Computed values

Q: What does HSE06 at r2SCAN's lattice give for Hf on Zr's site next to Si on Zr's site in monoclinic ZrO2 (P21/c) (charge -1, C1 symmetry, local vibrational mode: the highest of 2, mainly a stretch of O-Si) (remark: its lab check passed, but had no case like this)?
A: The harmonic wavenumber is 874 cm^-1.